Calculated properties

Task: estimate the LAK on r2SCAN geometries result for a Ga atom (neighbours O at 1.79, 1.83, 1.85 and 1.89 Å; nearest metal Ga at 2.90 Å; 4.58 Å from the defect) at an O vacancy holding one H (charge 0; as H on metal; the missing O was bonded to 1 Ga and 2 Zn; nearest metals Zn at 1.8 Å, Ga at 1.9 Å, Zn at 2.0 Å, Zn at 2.7 Å and Zn at 3.3 Å) in amorphous InGaZnO<sub>4</sub> (remark: a learned potential made the glass; it may ionize in a larger cell; this form is never the stable one in HSE06).
Answer: spin-up minus spin-down s-electron count in the atomic PAW sphere 0.007 electrons, p-orbital spin population in the atom's PAW sphere 0.005 electrons and net spin of d character in the atom's projector augmented-wave sphere 0.001 electrons